DFT results

With LDA, we obtain for Ge$_{3}$BrI$_{5}$ (space group P3m1) a shear modulus (Hill average) of 10.35 GPa, a Young's modulus (Hill average) of 26.54 GPa, an elastic constant C11 of 45.40 GPa, an elastic constant C12 of 14.25 GPa and an elastic constant C13 of 10.83 GPa.
Calculations on Ge2SnC3 (space group P3m1) with MACE-MPA-0 (machine-learned potential) yield a shear modulus (Hill average) of 68.36 GPa, a Young's modulus (Hill average) of 175.9 GPa, an elastic constant C11 of 248.2 GPa, an elastic constant C12 of 96.42 GPa, an elastic constant C13 of 67.64 GPa and an elastic constant C33 of 276.1 GPa.
With PET-OMat-S (machine-learned potential), we obtain for Fe$_{2}$IrPtNi$_{4}$ (space group Pmm2) a shear modulus (Hill average) of 96.58 GPa, a Young's modulus (Hill average) of 228.6 GPa, a Poisson's ratio (Hill average) of 0.184, a longitudinal speed of sound in a polycrystal of 4.474 km/s, a transverse speed of sound in a polycrystal of 2.785 km/s and an elastic Debye temperature of 396.6 K.
In experiments on Ge (Fd-3m), the shear modulus is 54.5 GPa (isotropic aggregate from single-crystal data) and the Young's modulus is 129 GPa. Calculations on diamond-cubic Ge (space group Fd-3m) with LDA yield a shear modulus (Hill average) of 48.02 GPa and a Young's modulus (Hill average) of 116.5 GPa.